{"formula": "monoclinic HfO2", "case": "Ti–H complex (Ti_Hf–H_i), charge 0, spin 1/2, about C1 symmetry, nucleus: Hf with 7 O at 2.05 to 2.25 Å, 3.4 Å from the atom with the most spin", "xc": "r2SCAN on HSE06 geometries", "net spin on the atom (in its Voronoi cell) [electrons]": 0.002}